Bi2Ti2O7 (space group P41), (120) surface by DFT-r2SCAN → surface energy γ 0.78 J/m²
LiHf2Ta3P6 (space group P63/mcm), (10-13) surface by DFT-r2SCAN → surface energy γ 1.37 J/m²
Sc3GeTe2 (space group Immm), (010) facet by r2SCAN+rVV10 → surface energy γ 0.73 J/m²
CsBr2Cl5 (space group P-1), (100) facet by r2SCAN+rVV10 → surface energy γ 0.19 J/m²
CuPt-ordered Ga2AsP (space group R3m), (11-26) surface by DFT-r2SCAN → surface energy γ 0.97 J/m²
ZrPd2Be3 (space group P6/mmm), (11-22) facet by r2SCAN+rVV10 → surface energy γ 2.27 J/m²
MgAgAl (space group Cmcm), (101) facet by DFT-r2SCAN → surface energy γ 0.97 J/m²
HfNb3C4 (space group P-3m1), (01-12) surface by DFT-PBEsol → surface energy γ 2.58 J/m²